Calculated properties

Q: What does PBEsol give for cementite-type Ni3C (ε_[001] = +1.2%, uniaxial)?
A: The DOS within ~0.4 eV of EF is 0.685 states/eV per atom, the E(ε) − E(0) is 0.894 meV/atom and the uniaxial stress σ (positive in tension) is 2.743 GPa.

Q: What does PET-OMat-S (machine-learned potential) give for hcp Zn in P63/mmc (ε_[0001] = +1%, uniaxial)?
A: The E(ε) − E(0) is 0.053 meV/atom and the uniaxial stress σ (positive in tension) is 0.122 GPa.

Task: estimate the LDA result for Zn2AsBr in P3m1.
Answer: bulk modulus 43 GPa

Q: What does r2SCAN give for Hg3SSeTe in P3m1?
A: The modulus of rigidity (Hill average) is 13.56 GPa, the isotropic Young's modulus in the Voigt–Reuss–Hill (VRH) scheme is 37.14 GPa, the c11 is 66.41 GPa, the c12 is 41.17 GPa, the c13 is 33.47 GPa and the c33 is 77.78 GPa.